Computed values

The etch step (*O)3SiF + HF(g) → (*O)2SiF2 + *OH (HF breaking the Si-O back bond) on a-SiO<sub>2</sub> (1.4 free OH nm⁻²) (cleavage of the 1.66 Å bond of the Si initially coordinated by F at 1.58 Å and O at 1.62, 1.64 and 1.66 Å, cell area 1.45 nm²) was studied in transition-state theory on RPBE//r2SCAN+rVV10 (remark: r2SCAN+rVV10 missed its lab check on barriers; one patch of a glass that a learned potential made; one site of one small amorphous model; the surface is metastable, as it has a lower form), where its log10(r/s⁻¹) for barrier crossing per vacant site from the gas at 1 Torr and 25 °C equals -12.2, its log10(r/s⁻¹) for barrier crossing per vacant site from the gas at 1 Torr and 250 °C equals -5.9 and its log10(r/s⁻¹) for barrier crossing per vacant site from the gas at 1 Torr and 600 °C equals -2.5.
Within transition-state theory on RPBE//r2SCAN+rVV10, the etch step H(g) → H (on the site's own Si), with the surface's Si-Si (the named bond) parted, which frees SiH2(OH)2 (the first reaction of H• near the Si-Si back bond of (*Si)SiH(OH)2) on Si(111) terminated with one H per outermost Si atom (surface unit cell of 1.15 nm²) (remark: r2SCAN+rVV10 missed its lab check on barriers; another bond may react more easily; semilocal DFT tends to lower or remove radicals' barriers) is found to have a log10(rate/s⁻¹) per free site, from the gas at 1 Torr and 25 °C of 1.0, a log10(rate/s⁻¹) per free site, from the gas at 1 Torr and 250 °C of 2.6 and a log10(rate/s⁻¹) per free site, from the gas at 1 Torr and 600 °C of 3.5.